DFT results

filled skutterudite LaFe4P12 | r²SCAN | formation energy: -0.56 eV/atom
CsNbMoO6 [P4_1, #76] | r²SCAN | volume: 16.0 Å³/atom